DFT results

At the a learned potential, on slabs that it relaxed and DFT didn't level, ordered Ba₀.₅Sr₁.₅As (space group P3̄m1) shows a weighted surface energy ⟨γ⟩ from the Wulff construction (slabs optimised with an ML potential, not with DFT) of 0.36 J/m2, a Wulff area fraction of the main facet family from slabs relaxed with a machine-learning potential but not with DFT of 33 %, a flatness of the Wulff polyhedron based on surface slabs relaxed only with a machine-learned force field of 1.91, an equilibrium morphology elongation (slabs optimised with an ML potential, not with DFT) of 1 and a Wulff shape sphericity (MLIP-relaxed slabs, no DFT relaxation) of 0.83.